Simulation summary

titanium solute at the Σ3[1-10](111) symmetrical tilt grain boundary in body-centered cubic molybdenum, solute at its minimum-energy site, area per solute 0.69 nm² by r2SCAN → shortest Ti-Mo distance from the solute 2.69 Å, Bader charge of the Ti solute 1.22 e, Voronoi volume of the Ti solute 17.5 Å³